{"formula": "Cs2HgPb", "sg": "Cmcm", "xc": "r2SCAN with spin-orbit coupling", "r2SCAN+SOC band gap [eV]": 0.59}
{"formula": "AgHgSbSe2S", "sg": "Cmc21", "xc": "r2SCAN with spin-orbit coupling", "r2SCAN+SOC band gap [eV]": 0.83}
{"formula": "Ca3LuSb3", "sg": "R3c", "xc": "r2SCAN with spin-orbit coupling", "r2SCAN+SOC band gap [eV]": 0.41}
{"formula": "LaMg3Sb3", "sg": "R-3", "xc": "r2SCAN with spin-orbit coupling", "r2SCAN+SOC band gap [eV]": 0.91}